DFT results

[EAM (force field)] ZrAuCuAl (space group F-43m), on the lattice of ZrNiCuAl (remark: without LO-TO splitting): highest Γ-point phonon frequency = 264 cm^-1
[HSE06] Mo5V3 (space group P4/mmm), under 16 GPa pressure (remark: without LO-TO splitting): highest Γ-point phonon frequency = 350 cm^-1
[r2SCAN] BaCuSn2 (space group R-3m) (remark: without LO-TO splitting): highest Γ-point phonon frequency = 163 cm^-1
[SevenNet-l3i5 (machine-learned potential)] Cd3In3P3SSe2 (space group Cm), under 1 GPa pressure (remark: without LO-TO splitting): highest Γ-point phonon frequency = 322 cm^-1